Computed values

formula & space group & case & functional & d(Ga–N) of the most stretched bond at tensile strain ε = 12.5% [Å] & d(Ga–N) of the most stretched bond at tensile strain ε = 14% [Å] & d(Ga–N) of the most stretched bond at tensile strain ε = 14.5% [Å] & d(Ga–N) of the most stretched bond at tensile strain ε = 15% [Å] & d(Ga–N) of the most stretched bond at tensile strain ε = 15.6% [Å] & d(Ga–N) of the most stretched bond at tensile strain ε = 16.2% [Å] \\
\hline
GaN (gallium nitride) & P6_3mc, No. 186 & ordered alloy formed by replacing 1 out of every 4 Ga atoms with Al, wurtzite-type, uncharged Ga3AlN4 cell in space group P3m1 with full (0001) monolayers of Al, [0001] tensile loading with all other stresses relaxed to zero & r2SCAN & 2.210 & 2.267 & 2.290 & 2.322 & 2.346 & 2.381 \\